formula  functional  remark  electron barrier [eV]  hole barrier [eV]
Cu (110) contact on Y2Ti2O7 (110), fit 2  r2SCAN+rVV10 with HSE06 band edges  this method failed a lab check: a barrier's change between two metals on one substrate  0.597  3.90